DFT results

Crystal	Symmetry	Case	Method	Result
Au8SeF6	R-3	-	r²SCAN	electronic density of states near the Fermi level (within about 0.4 eV) 0.288 states/eV per atom
SrCaRu2P2	Imma	-	LDA	electronic density of states near the Fermi level (within about 0.4 eV) 0.555 states/eV per atom
Nb5Co	P4/mmm	-	HSE	electronic density of states near the Fermi level (within about 0.4 eV) 0.806 states/eV per atom
Sr2Mg2PdPtSi4	C222	-	WC	electronic density of states near the Fermi level (within about 0.4 eV) 0.354 states/eV per atom
TiNbSi4C6	Pmm2	-	r2SCAN-L	electronic density of states near the Fermi level (within about 0.4 eV) 0.212 states/eV per atom
Ni3Ga2In	P4/mmm	-	r2SCAN+rVV10	electronic density of states near the Fermi level (within about 0.4 eV) 0.404 states/eV per atom
IrCo	Fddd	-	mBEEF	electronic density of states near the Fermi level (within about 0.4 eV) 1.048 states/eV per atom; spin polarization near EF -15.30 %; maximum atom-resolved spin moment 1.794 μB
cubic perovskite BaNbO3	Pm-3m	-	TASK	electronic density of states near the Fermi level (within about 0.4 eV) 0.249 states/eV per atom
Ag3Au2Sn	C2	-	HSE	electronic density of states near the Fermi level (within about 0.4 eV) 0.225 states/eV per atom; highest phonon frequency at q = 0 for the cell used in the calculation 145.7 cm^-1; alloy formation enthalpy from the R32 parent compounds Au5Sn and Ag5Sn -32.17 meV per atom
Ti6Hf2NbIn3	Cmmm	-	optB88-vdW	electronic density of states near the Fermi level (within about 0.4 eV) 1.276 states/eV per atom
Ni2CuSn	P4/mmm	-	LDA	electronic density of states near the Fermi level (within about 0.4 eV) 0.506 states/eV per atom
Mo3GaC2	P6_3/mmc	-	HSE	electronic density of states near the Fermi level (within about 0.4 eV) 0.540 states/eV per atom
Zn2SnPbSb4	I-4	-	N12	electronic density of states near the Fermi level (within about 0.4 eV) 0.136 states/eV per atom; alloy formation enthalpy from the I-42d parent compounds ZnSnSb2 and ZnPbSb2 0.808 meV per atom
PbP	C2/m	-	vdW-DF3-opt2	electronic density of states near the Fermi level (within about 0.4 eV) 0.446 states/eV per atom
MoCu2	Cmcm	using the TiCu2 cell parameters	r²SCAN	electronic density of states near the Fermi level (within about 0.4 eV) 0.788 states/eV per atom; orientationally averaged unscreened plasma frequency 3.951 eV; orientation-averaged ρλ product 10.69 10⁻¹⁶ Ω m²
Lu2InSn3O6	C2/m	-3% biaxial strain in the (010) plane, other dimensions held	HSE	electronic density of states near the Fermi level (within about 0.4 eV) 0.109 states/eV per atom; elastic strain energy 28.61 meV per atom; direction-averaged in-plane stress σip (positive for tension) -10.15 GPa